DFT results

Formula; Symmetry; System; Method; ΔEf [eV]
ScMnF5; #15; neutral point defect Cu_i, 28-atom cell, chemical potentials of the pure elements; DFT-r2SCAN; 2.9